Computed values

Compound	Symmetry	Functional	Main component Vzz of the EFG tensor at Au [×10²¹ V/m²]	ηQ(Au)	Au quadrupolar coupling magnitude [MHz]	Highest Au NQR frequency [MHz]
Au3 Ca2 In6	P-62m	DFT-r2SCAN	10.7	0.96	142	81.0